Calculated properties

monoclinic hafnium(IV) oxide, fluorine–yttrium complex (FO–YHf), charge -1, spin 1/2, on the O site with 3 Hf at a mean 2.08 Å, about C1 symmetry, nucleus: Hf with 7 O at 2.04 to 2.26 Å, 5.65 Å from the atom with the most spin by HSE06 hybrid DFT (remark: hardly checked against measurements for such a metal; the orbital term is left out, and may be large; the isotropic part lacks core polarization) → smallest-magnitude principal value of the ¹⁷⁷Hf hyperfine tensor 16.9 MHz, principal component of A(¹⁷⁷Hf) with the second-largest magnitude 18.0 MHz, ¹⁷⁷Hf principal hyperfine coupling constant (largest in magnitude) 18.4 MHz
ordered Hf0.5Zr0.5O2 (Pc), carbon–yttrium complex (CO–YHf), polar orthorhombic phase, Hf and Zr in alternate (001) planes, charge 0, spin 1/2, on the O site with 2 Hf and 2 Zr at a mean 2.19 Å, about C1 symmetry, nucleus: Hf with 6 O at 2.07 to 2.24 Å and 1 C at 2.41 Å, 2.41 Å from the atom with the most spin by HSE06 hybrid DFT (remark: this charge is never the stable one; the isotropic part lacks core polarization) → smallest-magnitude principal value of the ¹⁷⁷Hf hyperfine tensor 60.5 MHz, principal component of A(¹⁷⁷Hf) with the second-largest magnitude 61.8 MHz, ¹⁷⁷Hf principal hyperfine coupling constant (largest in magnitude) 80.7 MHz